When O vacancy with added N near the amorphous Al₂O₃/amorphous InGaZn₄O₇ interface (depth in a-Al₂O₃ = 1.9 Å, relative to interface 1) is calculated with HISS (remark: one site in one model; the glass itself may hold the carrier; includes a wider rearrangement of the stack; the same calculation in HSE06 missed its lab check), the transition level above valence band of amorphous InGaZn4O7 (+5/+4) is 0.79 eV.